r2SCAN + SOC gives positive charge carriers (holes) in Sr₃InP₃ [Pnma, no. 62] (remark: The undoped crystal's own electrons and holes change the coefficient by 10 μV/K or more up to 10¹⁸ per cm³ at 900 K, and the second set's often at heavier doping and lower temperature too. Those values hang on the gap, and on giving electrons and holes the same relaxation time. r2SCAN usually makes a gap too narrow. HSE06 gives these bands a gap of 1.42 eV) a S at carrier concentration 1e+18 cm⁻³ and T = 600 K of 582 μV K⁻¹, a S at carrier concentration 1e+19 cm⁻³ and T = 600 K of 385 μV K⁻¹, a S at carrier concentration 1e+20 cm⁻³ and T = 600 K of 205 μV K⁻¹ and a S at carrier concentration 1e+21 cm⁻³ and T = 600 K of 95 μV K⁻¹.

r2SCAN + SOC predicts that conduction-band electrons in mixed-valence perovskite CsAuBr₃ (remark: The undoped crystal's own electrons and holes change the coefficient by 10 μV/K or more up to 10¹⁹ per cm³ at 600 K and up to 10¹⁹ at 900 K, and the second set's often at heavier doping and lower temperature too. Those values hang on the gap, and on giving electrons and holes the same relaxation time. r2SCAN usually makes a gap too narrow. HSE06 gives these bands a gap of 0.72 eV) has a S at carrier concentration 1e+18 cm⁻³ and T = 600 K of -163 μV K⁻¹, a S at carrier concentration 1e+19 cm⁻³ and T = 600 K of -340 μV K⁻¹, a S at carrier concentration 1e+20 cm⁻³ and T = 600 K of -166 μV K⁻¹ and a S at carrier concentration 1e+21 cm⁻³ and T = 600 K of -35 μV K⁻¹.